Al substituting for Ga near the a-Al$_{2}$O$_{3}$/a-InGaZnO$_{4}$ interface, 4.0 Å into the amorphous InGaZnO4 from interface 1, at a site bonded to 4 O; TASK (remark: one site in one model; shallow levels aren't counted); stable charge state across the a-InGaZnO$_{4}$ band gap: 0.00 e